First-principles data

Compound & Symmetry & Case & Method & Remark & Result \\
\hline
TiMn$_2$Fe$_5$ & I4/mmm & under biaxial strain of +3% in the (001) plane, other dimensions fixed & SevenNet-l3i5 (machine-learned potential) & - & total energy per atom referenced to zero strain 29.57 meV atom⁻¹; mean in-plane stress σ$_∥$ (positive = tensile) 14.18 GPa \\
Ag$_2$SnS$_2$Te & Cmc2$_1$ & uniaxially strained by +1.5% along [100] & MACE-MPA-0 (machine-learned potential) & - & total energy per atom referenced to zero strain 0.667 meV atom⁻¹; applied uniaxial stress (σ > 0 for tension) 0.526 GPa \\
ordered GeTe$_{0.5}$Se$_{0.5}$ & P4/mmm & uniaxially strained by -1% along [110] & LDA & - & total energy per atom referenced to zero strain 1.598 meV atom⁻¹; applied uniaxial stress (σ > 0 for tension) -2.100 GPa \\
TaRu$_8$ & I4/mmm & uniaxially strained by +0.5% along [001] & GFN1-xTB (tight binding) & - & total energy per atom referenced to zero strain 0.479 meV atom⁻¹; applied uniaxial stress (σ > 0 for tension) 1.390 GPa \\
SrLaAgSe$_3$ & C2/m & (010)-plane biaxial strain: +1.5% & PET-OMAD-S (machine-learned potential) & - & total energy per atom referenced to zero strain 2.214 meV atom⁻¹; mean in-plane stress σ$_∥$ (positive = tensile) 0.867 GPa \\
Pb$_3$SnSe$_2$Te$_2$ & P4/mmm & uniaxially strained by +0.75% along [110] & r2SCAN & - & total energy per atom referenced to zero strain 0.640 meV atom⁻¹; applied uniaxial stress (σ > 0 for tension) 0.883 GPa \\
Sr$_3$In$_2$O$_6$ & I4/mmm & (001)-plane biaxial strain: -1.5% & MACE-MPA-0 (machine-learned potential) & - & total energy per atom referenced to zero strain 4.854 meV atom⁻¹; mean in-plane stress σ$_∥$ (positive = tensile) -3.241 GPa \\
3R-tungsten(IV) sulfide & R3m & +1.5% [1$\bar{1}$00] uniaxial strain, lateral dimensions fixed & SevenNet-l3i5+D3(BJ) (machine-learned potential) & - & total energy per atom referenced to zero strain 2.440 meV atom⁻¹; applied uniaxial stress (σ > 0 for tension) 2.957 GPa \\
Hf2MoWO10 & Pm & +0.5% biaxial strain in the (001) plane & MACE-MPA-0 (machine-learned potential) & - & total energy per atom referenced to zero strain 0.654 meV atom⁻¹; mean in-plane stress σ$_∥$ (positive = tensile) 1.530 GPa \\
Ba$_2$TiSnO$_6$ & P4/mmm & [001], [110] shear strain component = +1.8% & SevenNet-l3i5 (machine-learned potential) & - & total energy per atom referenced to zero strain 1.416 meV atom⁻¹; shear stress component 1.817 GPa \\
CuNbO$_3$ & P2$_1$/c & (100)-plane biaxial strain: +1.6% & r2SCAN & - & total energy per atom referenced to zero strain 2.397 meV atom⁻¹; mean in-plane stress σ$_∥$ (positive = tensile) 2.351 GPa \\
NbMoRuCo & F$\bar{4}$3m & uniaxially strained by +1.2% along [111] & r2SCAN & doubtful & total energy per atom referenced to zero strain 1.768 meV atom⁻¹; applied uniaxial stress (σ > 0 for tension) 3.229 GPa \\
ordered Si$_{0.3}$Ge$_{0.7}$ & I$\bar{4}$m2 & uniaxially strained by +0.8% along [100] & Tersoff (force field) & - & total energy per atom referenced to zero strain 0.621 meV atom⁻¹; applied uniaxial stress (σ > 0 for tension) 1.136 GPa \\
BaRh$_2$Sn & P6$_3$/mmc & (10$\bar{1}$0)-plane biaxial strain: -1% & PET-MAD-S 1.6 (machine-learned potential) & - & total energy per atom referenced to zero strain 1.178 meV atom⁻¹; mean in-plane stress σ$_∥$ (positive = tensile) -0.805 GPa \\
N-diniobium pentoxide & - & under biaxial strain of -3.6% in the (001) plane, other dimensions fixed & PBEsol & doubtful: the cell isn't fully relaxed & total energy per atom referenced to zero strain 44.47 meV atom⁻¹; mean in-plane stress σ$_∥$ (positive = tensile) -13.73 GPa \\
LiMgLa$_2$Ru$_2$Si$_4$ & C222 & (001)-plane biaxial strain: -1.5% & SevenNet-l3i5 (machine-learned potential) & - & total energy per atom referenced to zero strain 3.377 meV atom⁻¹; mean in-plane stress σ$_∥$ (positive = tensile) -1.982 GPa \\
Sc3IrZn2 & I4/mmm & +1% biaxial strain in the (001) plane & PET-OMat-S (machine-learned potential) & - & total energy per atom referenced to zero strain 1.525 meV atom⁻¹; mean in-plane stress σ$_∥$ (positive = tensile) 1.375 GPa \\
CdAs$_2$ (cadmium diarsenide) & I4$_1$22 & (100)-plane biaxial strain: -1.6% & r2SCAN & - & total energy per atom referenced to zero strain 2.398 meV atom⁻¹; mean in-plane stress σ$_∥$ (positive = tensile) -0.875 GPa \\
In$_7$P$_3$As$_3$Sb & Imm2 & [100], [001] shear strain component = +1.12% & MACE-MPA-0 (machine-learned potential) & - & total energy per atom referenced to zero strain 0.355 meV atom⁻¹; shear stress component 0.349 GPa \\
RuO$_4$ (ruthenium tetraoxide) & C2/c & uniaxially strained by -1.5% along [100] & MACE-MPA-0+D3(BJ) (machine-learned potential) & - & total energy per atom referenced to zero strain 0.445 meV atom⁻¹; applied uniaxial stress (σ > 0 for tension) -0.634 GPa \\
Ga4Al2PSb5 & R3 & -4.5% biaxial strain in the (10-10) plane & SevenNet-0 (machine-learned potential) & - & total energy per atom referenced to zero strain 24.11 meV atom⁻¹; mean in-plane stress σ$_∥$ (positive = tensile) -2.873 GPa \\
RbIrSbO$_6$ & P312 & [11$\bar{2}$0], [0001] shear strain component = +1.8% & PBEsol & doubtful & total energy per atom referenced to zero strain 0.211 meV atom⁻¹; shear stress component 0.213 GPa \\
LaYTa$_2$O$_8$ & P2 & [010], [001] shear strain component = +1.2% & PBEsol & - & total energy per atom referenced to zero strain 0.364 meV atom⁻¹; shear stress component 0.760 GPa \\
Ag$_5$Au$_2$ & I4/mmm & (100)-plane biaxial strain: +1% & r2SCAN & - & total energy per atom referenced to zero strain 2.041 meV atom⁻¹; mean in-plane stress σ$_∥$ (positive = tensile) 1.909 GPa \\